Calculated properties

Formula	Space group	Case	Method	Remark	Result
TaW	No. 65	-2.25% [001] uniaxial strain, lateral dimensions fixed	MACE-MPA-0 (machine-learned potential)	-	strain energy per atom 11.83 meV/atom; uniaxial normal stress (compression negative) -10.20 GPa
GeSi₁₃	No. 160	+1.2% equibiaxial strain in (0001)	PET-OMat-S (machine-learned potential)	-	strain energy per atom 3.737 meV/atom; mean in-plane stress σ∥ (positive = tensile) 2.394 GPa
PtPdSi₂	No. 31	-1.6% equibiaxial strain in (001)	PET-OMat-S (machine-learned potential)	-	strain energy per atom 5.810 meV/atom; mean in-plane stress σ∥ (positive = tensile) -3.831 GPa
ordered MgS₀.₅Te₀.₅	No. 156	+1.2% equibiaxial strain in (11-20)	PET-OMAD-S (machine-learned potential)	-	strain energy per atom 1.445 meV/atom; mean in-plane stress σ∥ (positive = tensile) 0.726 GPa
B4 zinc(II) oxide	-	+1.6% [1-100] uniaxial strain	Tersoff (force field)	-	strain energy per atom 1.098 meV/atom; uniaxial normal stress (compression negative) 1.749 GPa
ordered Mg₀.₅Zn₀.₅O	No. 156	-4.5% biaxial (0001) strain at constant perpendicular cell length	DFT (PBE)	-	strain energy per atom 50.65 meV/atom; mean in-plane stress σ∥ (positive = tensile) -15.89 GPa
ordered Mg₀.₂Zn₀.₈O	No. 160	+2% equibiaxial strain in (10-10)	MACE-MPA-0 (machine-learned potential)	-	strain energy per atom 5.680 meV/atom; mean in-plane stress σ∥ (positive = tensile) 3.628 GPa
boron phosphide	No. 194	+0.5% [1-100] uniaxial strain	DFT (LDA)	-	strain energy per atom 0.431 meV/atom; uniaxial normal stress (compression negative) 1.959 GPa
Y₂ScInN₄	No. 12	+2% equibiaxial strain in (100)	DFT (PBE)	-	strain energy per atom 11.82 meV/atom; mean in-plane stress σ∥ (positive = tensile) 6.946 GPa
MnRuCo₂Pt₂Ni₂	No. 123	-1.2% equibiaxial strain in (001)	SevenNet-0 (machine-learned potential)	doubtful: it relaxed to a cell whose proportions differ from the given one's by over 8%	strain energy per atom 0.836 meV/atom; mean in-plane stress σ∥ (positive = tensile) -0.935 GPa
rhombohedral germanium monotelluride	-	+1.5% [11-20] uniaxial strain	DFT (PBEsol)	-	strain energy per atom 1.352 meV/atom; uniaxial normal stress (compression negative) 1.143 GPa
CrFe₃O₆	No. 146	+1% equibiaxial strain in (0001)	rigid-ion Morse (force field)	-	strain energy per atom 2.377 meV/atom; mean in-plane stress σ∥ (positive = tensile) 3.939 GPa
Sn3Si	P-4m2	-1.5% biaxial strain in the (100) plane	PBE+SOC	-	strain energy per atom 4.175 meV/atom; mean in-plane stress σ∥ (positive = tensile) -1.438 GPa
SnSi3C4	P3m1	+1.5% biaxial strain in the (0001) plane	PET-OMAD-S (machine-learned potential)	-	strain energy per atom 7.452 meV/atom; mean in-plane stress σ∥ (positive = tensile) 6.614 GPa
SiGe	P3m1	-0.8% biaxial strain in the (0001) plane	Tersoff (force field)	-	strain energy per atom 1.727 meV/atom; mean in-plane stress σ∥ (positive = tensile) -1.643 GPa
GaSc₂AlB₂N₆	No. 8	-1% [100] uniaxial strain	PET-MAD-S 1.6 (machine-learned potential)	-	strain energy per atom 0.564 meV/atom; uniaxial normal stress (compression negative) -1.738 GPa
B2 iron monoaluminide	-	-1% equibiaxial strain in (001)	MEAM (force field)	-	strain energy per atom 0.752 meV/atom; mean in-plane stress σ∥ (positive = tensile) -0.927 GPa
Ge₂PBr	-	free-standing 2D crystal, in-plane εxx = εyy = +1%	DFT (LDA)	-	strain energy per atom 1.250 meV/atom; average in-plane stress σ2D (+ tensile, − compressive) 0.964 N/m
SrHfNi₄Si₄	No. 12	+3% equibiaxial strain in (010)	MACE-MPA-0 (machine-learned potential)	-	strain energy per atom 17.04 meV/atom; mean in-plane stress σ∥ (positive = tensile) 5.827 GPa
YGa₂AlN₄	No. 6	+1.6% biaxial (001) strain at constant perpendicular cell length	PET-OMAD-S (machine-learned potential)	-	strain energy per atom 6.851 meV/atom; mean in-plane stress σ∥ (positive = tensile) 5.179 GPa
TaNb4N5	Cm	-1% uniaxial strain along [001]	PET-MAD-S 1.6 (machine-learned potential)	-	strain energy per atom 1.693 meV/atom; uniaxial normal stress (compression negative) -5.201 GPa
trigonal potassium fluorogermanate	-	+1% [0001] uniaxial strain, lateral dimensions fixed	MACE-MPA-0+D3(BJ) (machine-learned potential)	-	strain energy per atom 0.218 meV/atom; uniaxial normal stress (compression negative) 0.465 GPa
HgZnSeTe	No. 160	-3% [0001] uniaxial strain	PW91	-	strain energy per atom 5.532 meV/atom; uniaxial normal stress (compression negative) -2.070 GPa
MgZnTi₂O₆	No. 146	-0.5% equibiaxial strain in (0001)	WC	doubtful: it includes the strain energy of another functional's geometry	strain energy per atom -1.185 meV/atom